Calculated properties

## cubic CdF<sub>2</sub>, Sb<sub>Cd</sub> defect, 1-in-8 replacement
DFT-PBE results
lattice constant a: 5.543 Å
mean distance from the doped site to its 8 nearest neighbours: 2.334 Å
change in volume per atom: 3.514 %

## (110) beta-Sn surface (#141), 10.3 Å thin film
DFT (LDA) results
remark: doubtful
density of states within about 0.2 eV of the Fermi level: 0.621 states/eV per atom